Computed values

## rhombohedral InPd6Ba2B in R-3m, #166
r2SCAN results
formation energy from the elements: -0.6 eV/atom